Simulation summary

| Crystal | Symmetry | System | Functional | Remark | Result |
|---|---|---|---|---|---|
| Nb4CN3 | Cmmm | on the lattice of Hf4CN3 | DFT-PBE | - | density of states within about 0.2 eV of the Fermi level 0.458 states/eV per atom |
| tetragonal Ba1 Ge1 Ti1 | P4/nmm | ε_biax = -1.6% in the (001) plane | DFT-r2SCAN | - | density of states within about 0.2 eV of the Fermi level 1.238 states/eV per atom; energy relative to the unstrained cell 4.652 meV/atom; mean in-plane stress, positive in tension -1.322 GPa |
| orthorhombic Ga1 In2 P3 | Imm2 | ε_[100] = +0.75%, uniaxial | PBE+SOC | - | mean electron mass 0.08 electron masses |
| tetragonal Mg1 O2 Pb1 | P4/nmm | - | DFT-PBE | - | hole mass (harmonic mean over directions) 0.780 m_e; shear modulus (Hill average) 23.57 GPa; Young's modulus (Hill average) 58.55 GPa; elastic constant C11 177.3 GPa; elastic constant C12 3.64 GPa |
| monoclinic Ge2 S2 Sc2 Te3 | Cm | at 6 GPa | WC | doubtful: the gap is so narrow that the bands may be inverted | mean electron mass 0.43 electron masses |
| RuAl | P213 | - | DFT (LDA) | - | lowest optical phonon at the zone centre (negative if imaginary) 119.9 cm⁻¹ |
| tetragonal Al1 Co1 Ni1 Ta1 | P4mm | - | DFT-PBE | - | density of states within about 0.2 eV of the Fermi level 0.674 states/eV per atom; mean Fermi velocity 3.552 10⁵ m/s |
| monoclinic Fe1 S8 Ti4 | C2/m | at 2.5 GPa | GFN1-xTB (tight binding) | doubtful: it relaxed to a cell whose proportions differ from the given one's by over 8% | calculated band gap 0.00 eV |
| cubic potassium iodide | Fm-3m | at 1.5 GPa | DFT-PBEsol | - | hole mass (harmonic mean over directions) 0.850 m_e |
| SnSi2O6 | C2 | - | rigid-ion Morse (force field) | - | volume 14.8 Å³ per atom |
| antiperovskite Fe3GaC | - | - | DFT-PBE | - | net moment 0.64 μB per atom |
| Li3MoF6 | Fm-3m | at 15 GPa | DFT-PBEsol | - | lattice constant a 7.454 Å; density 3.701 g/cm³; mean distance to the nearest neighbour 1.959 Å; mean distance from the Li site to its first shell of neighbours 2.463 Å |
| orthorhombic B5 Ga1 N3 P3 | Amm2 | - | DFT (LDA) | - | density of states within about 0.4 eV of the Fermi level 0.290 states/eV per atom |
| tetragonal H2 Li1 Rb1 | P4/mmm | - | DFT-r2SCAN | - | energy of formation -0.06 eV per atom |
| NaBiHf2O6 | R3 | - | r2SCAN+rVV10 | - | hole mass (harmonic mean over directions) 2.848 m_e |
| Ge2SSeTe2 | C2/m | - | DFT-PBE | - | density 5.346 g/cm³; mean distance to the nearest neighbour 2.640 Å; lattice constant a 13.67 Å; lattice constant b 6.819 Å; lattice constant c 8.713 Å; β of the conventional cell 128.5 ° |